Computed values

Calculations on V3NbCo2 (P4/mmm) with r²SCAN (remark: doubtful; without LO-TO splitting) yield a highest Γ-point phonon frequency of 303 cm-1.
Calculations on orthorhombic Li2SiO3 (lithium metasilicate) (Cmc21) (+3.6% uniaxial strain along [010], other dimensions held) with GGA-PBEsol (remark: without LO-TO splitting) yield a highest Γ-point phonon frequency of 995 cm-1.
With GGA-PBEsol, we obtain for orthorhombic Ce4Pt3AuIn2 (Amm2) (remark: without LO-TO splitting) a highest Γ-point phonon frequency of 160 cm-1.
With MACE-MPA-0 (machine-learned potential), we obtain for tetragonal W3Mo2Ru5 (P4/mmm) (remark: without LO-TO splitting) a highest Γ-point phonon frequency of 189 cm-1.
With DFT-LDA, we obtain for orthorhombic Fe5Al3 (Cmmm) (remark: without LO-TO splitting) a highest Γ-point phonon frequency of 429 cm-1.
Calculations on orthorhombic LuAlC (Cmcm) with GGA-PBEsol (remark: without LO-TO splitting) yield a highest Γ-point phonon frequency of 631 cm-1.
Calculations on monoclinic HfCo3Si4 (Pm) with PET-OMat-S (machine-learned potential) (remark: doubtful: it relaxed to a cell whose proportions differ from the given one's by over 8%; without LO-TO splitting) yield a highest Γ-point phonon frequency of 462 cm-1.
Calculations on cubic TaNbW2 (Fm-3m) with PET-MAD-S 1.6 (machine-learned potential) (remark: without LO-TO splitting) yield a highest Γ-point phonon frequency of 193 cm-1.